Simulation summary

r²SCAN+rVV10 run on Mo single atom on pristine 2D hexagonal bilayer SiO2, free-standing, initial adsorption site, periodic layer of 84 atoms per supercell finished: top filled electronic level, measured from the vacuum level on the side where the atom sits = -4.70 eV, bottom empty electronic level, measured from the vacuum level on the side where the atom sits = -2.52 eV
r²SCAN+rVV10 run on single Sc atom on freestanding 1H-MoSe2 monolayer with one Se vacancy in the top Se layer, adsorbed from above, 80-atom sheet supercell finished: top filled electronic level, measured from the vacuum level on the side where the atom sits = -4.88 eV, bottom empty electronic level, measured from the vacuum level on the side where the atom sits = -4.29 eV
HSE06+rVV10 on r²SCAN+rVV10 geometries run on single Mg atom on free-standing ML 1H-WSe2 with one empty Se column, initial adsorption site, periodic layer of 79 atoms per supercell finished: top filled electronic level, measured from the vacuum level on the side where the atom sits = -4.71 eV, bottom empty electronic level, measured from the vacuum level on the side where the atom sits = -3.70 eV
r²SCAN+rVV10 run on single Co atom on freestanding 1H-WSe2 monolayer with one Se vacancy in the top Se layer, adsorbed from above, 80-atom sheet supercell finished: top filled electronic level, measured from the vacuum level on the side where the atom sits = -4.93 eV, bottom empty electronic level, measured from the vacuum level on the side where the atom sits = -4.01 eV
HSE06+rVV10 on r²SCAN+rVV10 geometries run on one W atom on free-standing pristine monolayer 1T-HfS2, where it lands, in a periodic sheet of 48 atoms finished: top filled electronic level, measured from the vacuum level on the side where the atom sits = -6.04 eV, bottom empty electronic level, measured from the vacuum level on the side where the atom sits = -4.40 eV
r²SCAN+rVV10 run on free-standing pristine monolayer 1T-SnS2 finished: HOMO energy relative to the vacuum level = -7.16 eV, lowest unoccupied level relative to vacuum = -5.14 eV
r²SCAN+rVV10 run on lone Na atom on a substrate-free pristine 1T-HfS2 single layer, initial adsorption site, periodic layer of 48 atoms per supercell (remark: the spin state depends on the k-mesh) finished: top filled electronic level, measured from the vacuum level on the side where the atom sits = -4.30 eV, bottom empty electronic level, measured from the vacuum level on the side where the atom sits = -4.23 eV
r²SCAN+rVV10 run on one Zn atom on free-standing monolayer 1H-WSe2 with one Se vacancy in the upper face, where it lands from above, in a periodic sheet of 80 atoms finished: top filled electronic level, measured from the vacuum level on the side where the atom sits = -5.44 eV, bottom empty electronic level, measured from the vacuum level on the side where the atom sits = -4.11 eV
HSE06+rVV10 on r²SCAN+rVV10 geometries run on lone Y atom on a substrate-free pristine 1T-HfSe2 single layer, initial adsorption site, periodic layer of 48 atoms per supercell (remark: the spin state depends on the k-mesh) finished: top filled electronic level, measured from the vacuum level on the side where the atom sits = -4.16 eV, bottom empty electronic level, measured from the vacuum level on the side where the atom sits = -3.77 eV
r²SCAN+rVV10 run on single Cu adatom on freestanding single-layer h-BN with an N-centred tetravacancy (central N and its three neighbours removed), initial adsorption site, periodic layer of 68 atoms per supercell finished: top filled electronic level, measured from the vacuum level on the side where the atom sits = -6.05 eV, bottom empty electronic level, measured from the vacuum level on the side where the atom sits = -5.48 eV
HSE06+rVV10 on r²SCAN+rVV10 geometries run on single Ag atom on freestanding 1T-PtS2 monolayer with two S vacancies at nearest sites on opposite faces, initial adsorption site, periodic layer of 46 atoms per supercell finished: top filled electronic level, measured from the vacuum level on the side where the atom sits = -5.77 eV, bottom empty electronic level, measured from the vacuum level on the side where the atom sits = -4.63 eV
HSE06+rVV10 on r²SCAN+rVV10 geometries run on one Ir atom on free-standing monolayer 1H-MoSe2 with two Se vacancies, one in each face and as close as they can be, where it lands, in a periodic sheet of 79 atoms finished: top filled electronic level, measured from the vacuum level on the side where the atom sits = -5.45 eV, bottom empty electronic level, measured from the vacuum level on the side where the atom sits = -4.19 eV
r²SCAN+rVV10 run on single Y adatom on a free-standing h-BN monolayer containing a single B vacancy, initial adsorption site, periodic layer of 71 atoms per supercell finished: top filled electronic level, measured from the vacuum level on the side where the atom sits = -4.90 eV, bottom empty electronic level, measured from the vacuum level on the side where the atom sits = -1.57 eV
r²SCAN+rVV10 run on individual Mo atom on a free-standing 1H-MoTe2 monolayer in which O occupies one Te site of the upper Te plane, adsorbed from above, 63-atom sheet supercell finished: top filled electronic level, measured from the vacuum level on the side where the atom sits = -4.36 eV, bottom empty electronic level, measured from the vacuum level on the side where the atom sits = -3.80 eV
HSE06+rVV10 on r²SCAN+rVV10 geometries run on one Ni atom on free-standing monolayer 1H-WS2 with a vacancy of one W and all its six S neighbours, where it lands, in a periodic sheet of 74 atoms finished: top filled electronic level, measured from the vacuum level on the side where the atom sits = -5.94 eV, bottom empty electronic level, measured from the vacuum level on the side where the atom sits = -5.36 eV
r²SCAN+rVV10 run on isolated Hf atom on a suspended pristine 1H-MoSe2 monolayer, initial adsorption site, periodic layer of 81 atoms per supercell finished: top filled electronic level, measured from the vacuum level on the side where the atom sits = -4.17 eV, bottom empty electronic level, measured from the vacuum level on the side where the atom sits = -3.82 eV
r²SCAN+rVV10 run on single Mg atom on freestanding 1T-SnS2 monolayer with two S vacancies at nearest sites on opposite faces, initial adsorption site, periodic layer of 46 atoms per supercell finished: top filled electronic level, measured from the vacuum level on the side where the atom sits = -5.74 eV, bottom empty electronic level, measured from the vacuum level on the side where the atom sits = -4.65 eV
r²SCAN+rVV10 run on one silver atom on free-standing monolayer 1H-WS2 with a vacancy of one tungsten and all its six sulfur neighbours, initial adsorption site, periodic layer of 74 atoms per supercell finished: top filled electronic level, measured from the vacuum level on the side where the atom sits = -5.69 eV, bottom empty electronic level, measured from the vacuum level on the side where the atom sits = -5.36 eV
r²SCAN+rVV10 run on isolated Ir atom on free-standing monolayer 1H-MoS2 containing a tilt grain boundary of misorientation angle 21.8° made of 5- and 7-membered rings with Mo-Mo homoelemental bonds, initial adsorption site, periodic layer of 120 atoms per supercell (remark: the cell has a second, opposite boundary; the spin state depends on the k-mesh) finished: top filled electronic level, measured from the vacuum level on the side where the atom sits = -5.42 eV, bottom empty electronic level, measured from the vacuum level on the side where the atom sits = -5.24 eV
HSE06+rVV10 on r²SCAN+rVV10 geometries run on one Co atom on free-standing monolayer 1H-WS2 with one W vacancy, where it lands, in a periodic sheet of 80 atoms finished: top filled electronic level, measured from the vacuum level on the side where the atom sits = -5.78 eV, bottom empty electronic level, measured from the vacuum level on the side where the atom sits = -4.94 eV
r²SCAN+rVV10 run on single Na atom on freestanding 1T-PtS2 monolayer with one S vacancy in the top S layer, adsorbed from above, 47-atom sheet supercell finished: top filled electronic level, measured from the vacuum level on the side where the atom sits = -4.90 eV, bottom empty electronic level, measured from the vacuum level on the side where the atom sits = -4.45 eV
r²SCAN+rVV10 run on one Mo atom on free-standing pristine monolayer 1H-WSe2, at 2% biaxial tension, where it lands, in a periodic sheet of 81 atoms finished: top filled electronic level, measured from the vacuum level on the side where the atom sits = -4.28 eV, bottom empty electronic level, measured from the vacuum level on the side where the atom sits = -4.02 eV
HSE06+rVV10 on r²SCAN+rVV10 geometries run on single Hf atom on free-standing ML 1H-MoS2 with one empty S column, initial adsorption site, periodic layer of 79 atoms per supercell finished: top filled electronic level, measured from the vacuum level on the side where the atom sits = -5.84 eV, bottom empty electronic level, measured from the vacuum level on the side where the atom sits = -4.10 eV
HSE06+rVV10 on r²SCAN+rVV10 geometries run on single Fe atom on free-standing ML 1H-MoTe2 with one empty Te column, initial adsorption site, periodic layer of 61 atoms per supercell finished: top filled electronic level, measured from the vacuum level on the side where the atom sits = -5.05 eV, bottom empty electronic level, measured from the vacuum level on the side where the atom sits = -3.93 eV
r²SCAN+rVV10 run on single Cu atom on freestanding 1H-WSe2 monolayer with one Se vacancy in the top Se layer, adsorbed from above, 80-atom sheet supercell finished: top filled electronic level, measured from the vacuum level on the side where the atom sits = -4.57 eV, bottom empty electronic level, measured from the vacuum level on the side where the atom sits = -4.15 eV
HSE06+rVV10 on r²SCAN+rVV10 geometries run on one Pd atom on free-standing pristine monolayer h-BN, at 6% biaxial tension, where it lands, in a periodic sheet of 72 atoms finished: top filled electronic level, measured from the vacuum level on the side where the atom sits = -5.60 eV, bottom empty electronic level, measured from the vacuum level on the side where the atom sits = -2.25 eV
HSE06+rVV10 on r²SCAN+rVV10 geometries run on single Hf atom on bicrystalline freestanding monolayer h-BN, 21.8° tilt boundary, 5-7 ring structure with B-B bonds, adsorbed from above, 96-atom sheet supercell (remark: the cell has a second, opposite boundary) finished: top filled electronic level, measured from the vacuum level on the side where the atom sits = -4.00 eV, bottom empty electronic level, measured from the vacuum level on the side where the atom sits = -2.65 eV
HSE06+rVV10 on r²SCAN+rVV10 geometries run on isolated Cu atom on free-standing monolayer 1H-MoS2 containing a tilt grain boundary of misorientation angle 21.8° made of 5- and 7-membered rings with Mo-Mo homoelemental bonds, initial adsorption site, periodic layer of 120 atoms per supercell (remark: the cell has a second, opposite boundary) finished: top filled electronic level, measured from the vacuum level on the side where the atom sits = -5.72 eV, bottom empty electronic level, measured from the vacuum level on the side where the atom sits = -5.12 eV
HSE06+rVV10 on r²SCAN+rVV10 geometries run on lone Pt atom on a substrate-free pristine 1T-ZrS2 single layer, initial adsorption site, periodic layer of 48 atoms per supercell finished: top filled electronic level, measured from the vacuum level on the side where the atom sits = -6.68 eV, bottom empty electronic level, measured from the vacuum level on the side where the atom sits = -5.03 eV
r²SCAN+rVV10 run on lone Rh atom on a substrate-free pristine 1T-PtS2 single layer, initial adsorption site, periodic layer of 48 atoms per supercell finished: top filled electronic level, measured from the vacuum level on the side where the atom sits = -5.12 eV, bottom empty electronic level, measured from the vacuum level on the side where the atom sits = -4.87 eV
HSE06+rVV10 on r²SCAN+rVV10 geometries run on single Ta adatom on a free-standing h-BN monolayer containing a single N vacancy, adsorbed from above, 71-atom sheet supercell finished: top filled electronic level, measured from the vacuum level on the side where the atom sits = -4.58 eV, bottom empty electronic level, measured from the vacuum level on the side where the atom sits = -2.52 eV
r²SCAN+rVV10 run on lone Re atom on a substrate-free pristine 1T-PtS2 single layer, initial adsorption site, periodic layer of 48 atoms per supercell finished: top filled electronic level, measured from the vacuum level on the side where the atom sits = -5.71 eV, bottom empty electronic level, measured from the vacuum level on the side where the atom sits = -5.20 eV